First-principles data

| crystal | case | method | remark | result |
|---|---|---|---|---|
| Q³ α-cristobalite SiO$_{2}$(101) surface (4.9 SiOH nm⁻²) | band of the scissor of NH2 bonded to Mo (one mode per cell) at the reacting site after the step O-MoOCl3* + NH3 → O-MoOCl2(NH2)* + HCl (earlier: MoOCl4 binds at O-H and loses Cl as HCl), 1.6 nm² cell | rev-vdW-DF2 | such values missed their lab check in r2SCAN+rVV10; the product may have lower forms | band position (harmonic approximation) 1484 cm⁻¹ |
| NH$_{2}$/NH-terminated β-Si$_{3}$N$_{4}$(0001) (6.0 NH$_{2}$ nm⁻², 6.0 NH nm⁻²) | band of the rock of NH2 bonded to Si (the higher in wavenumber of 2 such; 3 modes per cell) at the reacting site after the step N-H* + HfI4 → N-HfI3* + HI, 1.5 nm² cell | rev-vdW-DF2 | such values missed their lab check in r2SCAN+rVV10; the product may have lower forms | harmonic vibrational frequency (intensity-weighted average) 870 cm⁻¹ |